First-principles data

| Compound | Case | Theory | Remark | Arrhenius activation energy of the reaction from the adsorbed state at 250 °C [eV] | log10 of the first-order rate constant for reaction of the adsorbed species, in s⁻¹, at 250 °C | log10 of the reaction probability at 250 °C |
|---|---|---|---|---|---|---|
| amorphous SiO2 surface with an OH density of 4.1 nm⁻² | reaction [C5H13O2Si]* + Mo(PhEt)2 → [C5H13O2Si]Mo(PhEt)* + PhEt (Mo(PhEt)2 = bis(ethylbenzene)molybdenum) at a full inhibitor layer of trimethoxy(propyl)silane (bound by Si(nPr)(OMe)3 + H* → SiC5H13O2* + CH4O; 2.8 per nm²), at a gas pressure of 10 Pa, in a 1.45 nm² simulation cell | transition-state theory on optB88-vdW//r2SCAN+rVV10 | not checked against measurements; from a constrained structure, not a true saddle; one patch of a glass that a learned potential made; the slab has a lower form; with estimated vibrations | 2.82 | -14.4 | -24.6 |